Simulation summary

According to r²SCAN, orthorhombic MgIrGa (No. 62) has a V/N of 15.2 Å^3/atom.

According to DD-r2SCANH with spin-orbit coupling, BaAlSiH (P3m1) has a difference between the lowest direct and fundamental band gaps (E$_{dir}$ − E$_{g}$) in DD-r2SCANH of 0.43 eV.

According to r²SCAN, an orthorhombic LaMgAl(001) slab (No. 74) has a surface energy of 1.01 J/m^2.

At the r²SCAN level, orthorhombic Ba$_{7}$Co$_{2}$O$_{10}$ (No. 64) shows a magnetic moment per atom of 0.00 Bohr magnetons per atom.

At the r²SCAN level, monoclinic RbPdAuCl4 (P21/c, no. 14) shows a D$_{calc}$ of 4.44 g cm⁻³, a formation energy ΔE$_{cp}$ relative to the most competing phases of 37 meV atom⁻¹ and an E$_{coh}$ of 2.95 eV per atom.

According to AFQMC on cohesion (with the RPA's size correction), rhombohedral SrSnN$_{2}$ (No. 166) has an AFQMC cohesive energy of 4.12 eV per atom and a proportion of the cohesion energy arising from correlation effects of 60 %.

At the HSE06 level, tetragonal SrCaIrH$_{5}$ (No. 129) shows a calculated direct gap E$_{g}$^dir of 1.32 eV.

According to r²SCAN, rhombohedral Li$_{3}$Ti$_{4}$F$_{18}$ (No. 148) has a D$_{calc}$ of 2.23 g cm⁻³, a formation energy ΔE$_{cp}$ relative to the most competing phases of 42 meV atom⁻¹ and an E$_{coh}$ of 5.09 eV per atom.

According to LDA, hexagonal NbTeSe (No. 186) has a formation enthalpy of -0.68 eV per atom.

At the HSE06 level, Bi3InTe6 (R3m) shows a calculated energy gap of 0.49 eV.

According to r²SCAN, rhombohedral La$_{3}$MnP$_{3}$Se (No. 160) has a modulus of elasticity in shear of 31 GPa and a Young's modulus E of 80 GPa.

According to PBE, orthorhombic TbPt2Al (Pnma, no. 62) has a V/N of 18.6 Å^3/atom.

At the HSE06 level, monoclinic Nd$_{2}$FeAlO$_{6}$ (No. 14) shows a V/N of 11.3 Å^3/atom.

At the HSE06 level, monoclinic NaTl$_{2}$LuF$_{6}$ (No. 12) shows a formation enthalpy of -2.98 eV per atom.

At the r²SCAN level, rhombohedral Zr$_{2}$Co$_{3}$Os (No. 166) shows a V/N of 14.8 Å^3/atom.

At the r2SCAN+rVV10 level, Be2CrCl6 (C2/m) shows a magnetic moment per atom of 0.00 Bohr magnetons per atom.

According to r2SCAN+rVV10, Tl3HgCl5 (Fm-3m) has a V/N of 36.1 Å^3/atom.

At the r²SCAN level, KRe4As2 (Cmmm) shows a D$_{calc}$ of 10.99 g cm⁻³, a formation energy ΔE$_{cp}$ relative to the most competing phases of 82 meV atom⁻¹, an E$_{coh}$ of 5.37 eV per atom and a DOS at E$_{F}$ of 0.62 per eV per atom.

At the r2SCAN+U level, monoclinic Cr$_{2}$O$_{3}$ (No. 12) shows a D$_{calc}$ of 5.09 g cm⁻³ and a formation energy ΔE$_{cp}$ relative to the most competing phases of 87 meV atom⁻¹. Experiment gives Cr2O3 (corundum, R-3c) a density of 5.21 g/cm³.

According to r²SCAN, cubic Li$_{2}$Al (No. 216) has a formation enthalpy of 0.08 eV per atom.

At the r²SCAN level, trigonal LuAl$_{3}$Se$_{6}$ (No. 163) shows a V/N of 35.1 Å^3/atom.

According to PBE, cubic Mn$_{3}$Co$_{4}$Sn (No. 229) has a largest site-resolved magnetic moment of 2.99 μ_B, a μ$_{0M}$ of 1.51 T, a spin polarization ratio at the Fermi energy (absolute value) of 92 % and a magnetic energy difference ΔE = E$_{other}$ − E$_{FM}$ (lowest-energy other order) of 80 meV per magnetic atom.

At the rev-vdW-DF2 level, orthorhombic GeSe shows a formation enthalpy of -0.23 eV per atom. Experiment gives GeSe (Pnma) a formation enthalpy of -50.3 kJ/mol (298.15 K).

At the PBEsol level, TiFeAs (P4/nmm) shows a formation enthalpy of -0.73 eV per atom.